When F6Ni2Rb in Fd-3m, no. 227 is calculated with r²SCAN+U, the EFG tensor eigenvalue Vzz for Rb is 0.00 ×10²¹ V/m², the EFG tensor eigenvalue Vzz for Ni is -0.42 ×10²¹ V/m², the asymmetry parameter η of the Ni EFG tensor is 0.00, the abs(CQ) for Ni is 1.63 MHz and the highest-frequency Ni NQR line is 0.817 MHz.
When HfPt in Pnma, no. 62 is calculated with r²SCAN, the EFG tensor eigenvalue Vzz for Pt is 32.3 ×10²¹ V/m² and the asymmetry parameter η of the Pt EFG tensor is 0.01.
When IrO6Y2 in P42/mnm, no. 136 is calculated with r²SCAN, the EFG tensor eigenvalue Vzz for Ir is -4.82 ×10²¹ V/m², the asymmetry parameter η of the Ir EFG tensor is 0.10, the abs(CQ) for Ir is 95.2 MHz and the highest-frequency Ir NQR line is 47.7 MHz.
We ran r²SCAN+rVV10 on Br6HgK4 in P4/mnc, no. 128 and found that its EFG tensor eigenvalue Vzz for Hg is -36.9 ×10²¹ V/m² and its asymmetry parameter η of the Hg EFG tensor is 0.00.